compound	space group	case	functional	result
C5Ge9Si2	Pm, No. 6	-	PBEsol+SOC	near-Fermi-level density of states (DOS, window half-width ≈ 0.4 eV) 0.275 states/eV per atom
MgO4V2	I41/amd, No. 141	+1% biaxial strain in the (001) plane, other dimensions held	PBEsol	near-Fermi-level density of states (DOS, window half-width ≈ 0.4 eV) 0.651 states/eV per atom; energy relative to the unstrained structure 2.595 meV atom⁻¹; average in-plane stress (σxx + σyy)/2 (tensile > 0) 3.873 GPa